[r2SCAN+U] Mo₇Mg₃O₂₄ (space group Pc): calculated density = 3.20 g/cc, E_compound − E_competing phases = 36 meV atom⁻¹
[GGA-PBEsol] BaSO₄ (space group Pnma): total magnetic moment per atom = 0.0 μB per atom
[HSEsol] CuGaSnSeS3 (space group P1): enthalpy of formation = -0.6 eV per atom
[HSE06] ZnHfAsN (space group P4/nmm): computed bandgap energy = 0.9 eV
[the study of a defect (r2SCAN, against HSE06's band edges, with one trapped carrier's self-interaction removed)] Cs2CuNbTe4 (space group Fddd), Sb on Te's site: impurity formation energy for a Fermi level at the center of the band gap = 1.09 eV
[r²SCAN] K3LuF6 (space group Ia-3): enthalpy of formation = -3.5 eV per atom
[r²SCAN] Ba7Pt5 (space group C2/m): average volume per atom = 35 Å³/atom
[r²SCAN] W₂CaSrO₈ (space group I4̄): enthalpy of formation = -2.9 eV per atom